First-principles data

According to PBEsol, a (110) film of PtNi2 (about 8 Å thick ({100} on the underlying cubic axes), with Au for the outermost Pt) has a mean nearest-neighbor separation of 2.421 Å, a vertical height h between the lowest and highest atoms of 5.930 Å and a shortest interatomic distance between a substituted site and the remainder of the film of 2.646 Å. According to PW91, a neutral H interstitial in rock-salt YBi in Fm-3m (32-atom cell) has a density of states within about 0.4 eV of the Fermi energy of 0.191 states/eV per atom.